First-principles data

BaSiTe3 (space group P-1) | SCAN (remark: doubtful: it includes the strain energy of another functional's geometry) | E_form -0.82 eV/atom
AlMnCrTi (space group F-43m) | r2SCAN+rVV10 (remark: doubtful: it includes the strain energy of another functional's geometry) | E_form -0.21 eV/atom
In2Se5 (space group C2/m) | MS-PBEl (remark: doubtful: it includes the strain energy of another functional's geometry) | E_form -0.29 eV/atom
LaLi2NaP2 (space group P-3m1) | PET-OMat-S+D3(BJ) (machine-learned potential) | E_form -1.01 eV/atom
SnGe2SiTe8 (space group P-4) | AM05 (remark: doubtful: it includes the strain energy of another functional's geometry) | E_form -0.01 eV/atom
IrBaGe (space group P213) | HSE06 hybrid DFT (remark: doubtful: it includes the strain energy of another functional's geometry) | E_form -0.62 eV/atom
Y3GeTe2 (space group C2/m) | DFT (PBEsol) | E_form -1.35 eV/atom
CuRbCl3 (space group I4/mmm) | MACE-MPA-0 (machine-learned potential) | E_form -1.23 eV/atom
La4GeSb (space group P21/m) | MS-B86bl (remark: doubtful: it includes the strain energy of another functional's geometry) | E_form -0.75 eV/atom
Ni5GeS2 (space group I4/mmm), two-dimensional (2D) nanosheet, layer number N = 1 | HSE06 hybrid DFT (remark: doubtful: it includes the strain energy of another functional's geometry) | E_form -0.35 eV/atom
CaSr2I6 (space group C2/m) | r2SCAN+D3(BJ) | E_form -2.17 eV/atom
AgBa2 (space group I4/mmm) | HSE06 hybrid DFT (remark: doubtful: it includes the strain energy of another functional's geometry) | E_form -0.16 eV/atom
GaMg5Pt4 (space group C2/m) | r2SCAN meta-GGA | E_form -0.75 eV/atom
GaAu5Sc6 (space group Cmmm) | r2SCAN+SOC (remark: doubtful: it includes the strain energy of another functional's geometry) | E_form -0.88 eV/atom
Sn2NbHfS8 (space group Pm), two-dimensional (2D) nanosheet, layer number N = 1 | HSE06+D3(BJ) (remark: doubtful: it includes the strain energy of another functional's geometry) | E_form -0.89 eV/atom
Ga8Te5Se2S (space group Pm) | N12 (remark: doubtful: it includes the strain energy of another functional's geometry) | E_form -0.40 eV/atom
NiMn3 (space group I4/mmm) | PET-OMat-S (machine-learned potential) | E_form -0.04 eV/atom
PtSrPoO6 (space group P312) | rMS-RPBEl (remark: doubtful: it includes the strain energy of another functional's geometry) | E_form -1.10 eV/atom
Fe2Ge8As3P5 (space group P1) | r2SCAN meta-GGA | E_form -0.09 eV/atom
RuFeCr2V12 (space group I4/mmm) | OFR2 | E_form -0.13 eV/atom
CoIn8 (space group P-62m) | PET-OMat-S (machine-learned potential) | E_form 0.06 eV/atom
InNi2La (space group P63/mmc) | HSE06 hybrid DFT (remark: doubtful: it includes the strain energy of another functional's geometry) | E_form -0.41 eV/atom
Ti3Se3S2Te (space group Cm) | HSE06+D3(BJ) (remark: doubtful: it includes the strain energy of another functional's geometry) | E_form -1.28 eV/atom
ramsdellite TiO2 (space group Pnma) | HSE06 hybrid DFT (remark: doubtful: it includes the strain energy of another functional's geometry) | E_form -3.20 eV/atom [measured: TiO2 (phase not stated): formation enthalpy -944.7 kJ/mol (298 K)]